## rhombohedral Y6WO12 (space group R-3)
GGA-PBEsol results
static dielectric constant: 22.8

## orthorhombic K2CsI2Br (space group Immm)
GGA-PBEsol results
static dielectric constant: 5.9

## rhombohedral BaTiO3, +1.6% biaxial strain in the (11-20) plane
GGA-PBEsol results
remark: doubtful: two programs disagree under PBEsol
static dielectric constant: 40.7
measured: unstrained BaTiO3 (trigonal perovskite, R3m): static permittivity 500 (173 to 203 K, approximate, below 100 MHz)

## rhombohedral Li2CaMgBr6 (space group R3)
GGA-PBEsol results
static dielectric constant: 8.9

## triclinic ordered Zn1.5Hg0.5WO4 (space group P1)
GGA-PBEsol results
static dielectric constant: 20.5

## monoclinic ZnCd2C3N6 (space group C2/m)
r²SCAN+D3(BJ)-ATM results
static dielectric constant: 12.8

## rhombohedral Ga2O3 (space group R-3), at 9 GPa
GGA-PBEsol results
static dielectric constant: 14.1
measured: Ga2O3 (C2/m) at ambient pressure: static permittivity 10 (approximate)

## Mg2Cd4S3Se3 (space group P3m1), +1% biaxial strain in the (0001) plane
r²SCAN results
static dielectric constant: 8.5

## orthorhombic ordered Al0.75In0.25O (space group Amm2)
GGA-PBEsol results
static dielectric constant: 9.5

## rhombohedral ordered Mg0.4Cd0.6S (space group R-3m), -2% biaxial strain in the (10-10) plane
GGA-PBEsol results
remark: doubtful
static dielectric constant: 21.3

## NaInS2 (space group P3m1)
GGA-PBEsol results
static dielectric constant: 12.1

## tetragonal ordered Mg0.5Zn0.5Te (space group I-42d)
GGA-PBEsol results
static dielectric constant: 9.6

## monoclinic K2CaBr4 (space group C2/m)
r²SCAN results
static dielectric constant: 6.4

## orthorhombic GaO (space group Imm2), +1% uniaxial strain along [010]
GGA-PBEsol results
static dielectric constant: 8.4

## orthorhombic SrGeSn2O6 (space group Imm2)
GGA-PBEsol results
remark: doubtful: this method may have relaxed the cell to another structure than the given one
static dielectric constant: 43.9

## orthorhombic BiVO4 (space group Pbcn)
GGA-PBEsol results
static dielectric constant: 45.4
measured: BiVO4 (C2/c): static permittivity 68 (ceramic, microwave frequency)